crystal  space group  case  method  remark  result
β-Si3N4  P63/m  P on Si's site next to interstitial O, net spin 0 μB at charge +1 and 1 μB at charge 0, in a metastable form at charge +1  HSE06 + one-dimensional multiphonon theory  it has rearranged away from the named sites; the pair isn't bound at some charges; the carrier changes its orbital on the way; one vibration describes it poorly; such values missed their lab check badly, and real capture can be far faster  σp (direct multiphonon, 300 K, q = 0) 1.2e-23 cm²; σp (direct multiphonon, 450 K, q = 0) 5.9e-21 cm²; Cp (300 K, direct multiphonon capture, defect charge q = 0 before capture) 1.4e-16 cm³/s; local Arrhenius activation energy of the cross-section for capturing a hole at charge 0, near 300 K 0.46 eV
ferroelectric orthorhombic HfO2  -  C on the O site, on the O site with 4 Hf neighbours at a mean 2.18 Å, net spin 1 μB at charge +3 and 0 μB at charge +2  r2SCAN + one-dimensional multiphonon theory with HSE06 coupling  it has rearranged away from the named sites; such values missed their lab check badly, and real capture can be far faster  σp (direct multiphonon, 300 K, q = +2) 1.4e-20 cm²
diamond-cubic Ge  -  pair made of a substitutional N atom and a substitutional B atom, net spin 0 μB at charge 0 and 1 μB at charge -1  HISS + one-dimensional multiphonon theory with HSE06 coupling  the pair isn't bound at some charges; from an extrapolated curve; other routes probably dominate; such values missed their lab check badly, and real capture can be far faster  σp (direct multiphonon, 300 K, q = -1) 9.1e-23 cm²
wurtzite AlN  No. 186  Sr on the Al site, net spin 1 μB at charge 0 and 0 μB at charge -1  DD-r2SCAN + one-dimensional multiphonon theory with HSE06 coupling  from an extrapolated curve; depends on where the coupling is taken; such values missed their lab check badly, and real capture can be far faster  σp (direct multiphonon, 300 K, q = -1) 3.2e-16 cm²
α-Al2O3  No. 167  Cu on the Al site, net spin 1 μB at charge +1 and 2 μB at charge 0  HSE06 + one-dimensional multiphonon theory  other routes probably dominate; such values missed their lab check badly, and real capture can be far faster  σp (direct multiphonon, 300 K, q = 0) 6.8e-20 cm²; σp (direct multiphonon, 150 K, q = 0) 8.7e-20 cm²; σp (direct multiphonon, 450 K, q = 0) 6.6e-20 cm²; Cp (300 K, direct multiphonon capture, defect charge q = 0 before capture) 5.4e-13 cm³/s; local Arrhenius activation energy of the cross-section for capturing a hole at charge 0, near 300 K 0.00 eV
anatase TiO2  No. 141  Sc on the Ti site, net spin 1 μB at charge 0 and 0 μB at charge -1  DD-r2SCAN + one-dimensional multiphonon theory with HSE06 coupling  the same atoms are lower as another defect; the host also self-traps holes; from an extrapolated curve; near or past the s-wave limit, so it only shows fast capture; such values missed their lab check badly, and real capture can be far faster  σp (direct multiphonon, 300 K, q = -1) 4.1e-14 cm²
4H-SiC  No. 186  pair made of vanadium on the Si site and As on the Si site, on the hexagonal site of Si and the quasi-cubic site of Si, net spin 1 μB at charge +1 and 2 μB at charge 0  r2SCAN + one-dimensional multiphonon theory with HSE06 coupling  other routes probably dominate; such values missed their lab check badly, and real capture can be far faster  electron capture cross section by direct multiphonon emission at 300 K for the defect in charge state +1 1.5e-18 cm²; σp (direct multiphonon, 300 K, q = 0) 2.8e-20 cm²
β-Ga2O3  C2/m  vanadium (V, which isn't a vacancy) on Ga's site, on the Ga site with 6 O neighbours at a mean 2.00 Å, net spin 1 μB at charge +1 and 2 μB at charge 0  HSE06 + one-dimensional multiphonon theory  other routes probably dominate; depends on where the coupling is taken; such values missed their lab check badly, and real capture can be far faster  electron capture cross section by direct multiphonon emission at 300 K for the defect in charge state +1 1.6e-22 cm²; electron capture cross section by direct multiphonon emission at 150 K for the defect in charge state +1 2.1e-22 cm²; electron capture cross section by direct multiphonon emission at 450 K for the defect in charge state +1 1.9e-22 cm²; Cn (300 K, direct multiphonon capture, defect charge q = +1 before capture) 3.7e-15 cm³/s; Eσ for electron capture near 300 K, initial charge state q = +1 0.00 eV
rhombohedral perovskite LaAlO3  -  Bi on the Al site, net spin 1 μB at charge +1 and 0 μB at charge 0  HSE06 + one-dimensional multiphonon theory  one charge is never the lowest (negative U); depends on where the coupling is taken; such values missed their lab check badly, and real capture can be far faster  σp (direct multiphonon, 300 K, q = 0) 4.4e-22 cm²; σp (direct multiphonon, 150 K, q = 0) 5.2e-23 cm²; σp (direct multiphonon, 450 K, q = 0) 3.9e-21 cm²; Cp (300 K, direct multiphonon capture, defect charge q = 0 before capture) 3.1e-15 cm³/s; local Arrhenius activation energy of the cross-section for capturing a hole at charge 0, near 300 K 0.12 eV
HfZrO4  Pc  F on O's site next to interstitial H, on the O site with 1 Hf + 2 Zr neighbours at a mean 2.11 Å, net spin 0 μB at charge +2 and 1 μB at charge +1  HSE06 + one-dimensional multiphonon theory  one charge is never the lowest (negative U); the pair isn't bound at some charges; from an extrapolated curve; near or past the s-wave limit, so it only shows fast capture; such values missed their lab check badly, and real capture can be far faster  electron capture cross section by direct multiphonon emission at 300 K for the defect in charge state +2 3e-13 cm²; electron capture cross section by direct multiphonon emission at 150 K for the defect in charge state +2 5.6e-13 cm²; electron capture cross section by direct multiphonon emission at 450 K for the defect in charge state +2 2.1e-13 cm²; Cn (300 K, direct multiphonon capture, defect charge q = +2 before capture) 2.6e-06 cm³/s; Eσ for electron capture near 300 K, initial charge state q = +2 -0.02 eV
diamond cubic Si  No. 227  substitutional Ir atom, net spin 1 μB at charge 0 and 0 μB at charge -1  HSE06 + one-dimensional multiphonon theory  from an extrapolated curve; such values missed their lab check badly, and real capture can be far faster  electron capture cross section by direct multiphonon emission at 300 K for the defect in charge state 0 3.9e-15 cm²; electron capture cross section by direct multiphonon emission at 150 K for the defect in charge state 0 6.6e-15 cm²; electron capture cross section by direct multiphonon emission at 450 K for the defect in charge state 0 2.8e-15 cm²; Cn (300 K, direct multiphonon capture, defect charge q = 0 before capture) 8.1e-08 cm³/s; Eσ for electron capture near 300 K, initial charge state q = 0 -0.02 eV
InGaZnO4  P2/m  Sn on Ga's site next to a vacancy of Ga, with its cations ordered, net spin 2 μB at charge 0 and 1 μB at charge -1  DD-r2SCAN + one-dimensional multiphonon theory with HSE06 coupling  one charge is never the lowest (negative U); the spin is unsure; from an extrapolated curve; other routes probably dominate; such values missed their lab check badly, and real capture can be far faster  σp (direct multiphonon, 300 K, q = -1) 2.7e-16 cm²
ZB InP  -  Rh on the In site, net spin 2 μB at charge 0 and 3 μB at charge -1  DD-r2SCAN + one-dimensional multiphonon theory with HSE06 coupling  the spin is unsure; from an extrapolated curve; other routes probably dominate; such values missed their lab check badly, and real capture can be far faster  σp (direct multiphonon, 300 K, q = -1) 2.6e-21 cm²
alpha-quartz SiO2  P3221  C on O's site next to interstitial Li, net spin 2 μB at charge +1 and 1 μB at charge 0, in a metastable form at charge 0  r2SCAN + one-dimensional multiphonon theory with HSE06 coupling  the pair isn't bound at some charges; other routes probably dominate; such values missed their lab check badly, and real capture can be far faster  electron capture cross section by direct multiphonon emission at 300 K for the defect in charge state +1 1e-23 cm²
zincite (ZnO)  -  Bi on the Zn site, net spin 1 μB at charge +2 and 0 μB at charge +1  HISS + one-dimensional multiphonon theory with HSE06 coupling  from an extrapolated curve; other routes probably dominate; such values missed their lab check badly, and real capture can be far faster  electron capture cross section by direct multiphonon emission at 300 K for the defect in charge state +2 6.3e-21 cm²
hexagonal GeO2  -  N on the O site, net spin 1 μB at charge 0 and 0 μB at charge -1  HSE06 + one-dimensional multiphonon theory  other routes probably dominate; such values missed their lab check badly, and real capture can be far faster  electron capture cross section by direct multiphonon emission at 300 K for the defect in charge state 0 3.7e-19 cm²; electron capture cross section by direct multiphonon emission at 150 K for the defect in charge state 0 1.8e-19 cm²; electron capture cross section by direct multiphonon emission at 450 K for the defect in charge state 0 7.3e-19 cm²; Cn (300 K, direct multiphonon capture, defect charge q = 0 before capture) 6.7e-12 cm³/s; Eσ for electron capture near 300 K, initial charge state q = 0 0.04 eV
hexagonal GaN  -  pair made of a N self-interstitial and an interstitial H atom, net spin 1 μB at charge +1 and 0 μB at charge 0  HISS + one-dimensional multiphonon theory with HSE06 coupling  depends on where the coupling is taken; such values missed their lab check badly, and real capture can be far faster  σp (direct multiphonon, 300 K, q = 0) 1e-18 cm²
cubic GaAs  -  pair made of an interstitial H atom and Mg on the Ga site, net spin 1 μB at charge -1 and 0 μB at charge -2, in a metastable form at charge -1  HSE06 + one-dimensional multiphonon theory  one charge is never the lowest (negative U); the pair isn't bound at some charges; depends on the cell's size; from an extrapolated curve; other routes probably dominate; such values missed their lab check badly, and real capture can be far faster  σp (direct multiphonon, 300 K, q = -2) 5.3e-15 cm²; σp (direct multiphonon, 150 K, q = -2) 9.3e-16 cm²; σp (direct multiphonon, 450 K, q = -2) 1.6e-14 cm²; Cp (300 K, direct multiphonon capture, defect charge q = -2 before capture) 8.1e-08 cm³/s; local Arrhenius activation energy of the cross-section for capturing a hole at charge -2, near 300 K 0.07 eV
tetragonal SrTiO3  No. 140  Mn on the Ti site, net spin 3 μB at charge 0 and 4 μB at charge -1  DD-r2SCAN + one-dimensional multiphonon theory with HSE06 coupling  depends on the cell's size; may include a distortion of the host itself; other routes probably dominate; such values missed their lab check badly, and real capture can be far faster  σp (direct multiphonon, 300 K, q = -1) 1.6e-18 cm²
hexagonal La2O3  -  C on the O site, net spin 0 μB at charge +4 and 1 μB at charge +3, in a metastable form at charge +3  r2SCAN + one-dimensional multiphonon theory with HSE06 coupling  it has rearranged away from the named sites; one charge is never the lowest (negative U); the host also self-traps holes; the repulsion is overstated; such values missed their lab check badly, and real capture can be far faster  σp (direct multiphonon, 300 K, q = +3) 1e-22 cm²
zinc-blende CdTe  No. 216  Re on the Cd site, net spin 0 μB at charge +1 and 1 μB at charge 0, in a metastable form at charge 0  DD-r2SCAN + one-dimensional multiphonon theory with HSE06 coupling  a lower electronic state was found; from an extrapolated curve; other routes probably dominate; such values missed their lab check badly, and real capture can be far faster  electron capture cross section by direct multiphonon emission at 300 K for the defect in charge state +1 2e-16 cm²
monoclinic ZrO2  No. 14  Ga on the Zr site, net spin 3 μB at charge +2 and 2 μB at charge +1  DD-r2SCAN + one-dimensional multiphonon theory with HSE06 coupling  the same atoms are lower as another defect; the host also self-traps holes; from an extrapolated curve; such values missed their lab check badly, and real capture can be far faster  σp (direct multiphonon, 300 K, q = +1) 3.2e-18 cm²
CuAu-type InGaAs2  -  Re on the Ga site, net spin 1 μB at charge +1 and 0 μB at charge 0  HSE06 + one-dimensional multiphonon theory  other routes probably dominate; such values missed their lab check badly, and real capture can be far faster  electron capture cross section by direct multiphonon emission at 300 K for the defect in charge state +1 7.9e-21 cm²; electron capture cross section by direct multiphonon emission at 150 K for the defect in charge state +1 5.3e-21 cm²; electron capture cross section by direct multiphonon emission at 450 K for the defect in charge state +1 9.2e-21 cm²; Cn (300 K, direct multiphonon capture, defect charge q = +1 before capture) 4.7e-13 cm³/s; Eσ for electron capture near 300 K, initial charge state q = +1 0.01 eV; σp (direct multiphonon, 300 K, q = 0) 3.7e-22 cm²
sinoite (Si2N2O)  -  Ni on the Si site, net spin 4 μB at charge 0 and 3 μB at charge -1  HISS + one-dimensional multiphonon theory with HSE06 coupling  the spin is unsure; from an extrapolated curve; near or past the s-wave limit, so it only shows fast capture; such values missed their lab check badly, and real capture can be far faster  σp (direct multiphonon, 300 K, q = -1) 2e-14 cm²